First-principles data

Q: What does DFT-r2SCAN give for monoclinic LaMg<sub>9</sub>Pd<sub>3</sub> [C2/m]?
A: The magnetic moment per atom is 0.00 μB/atom.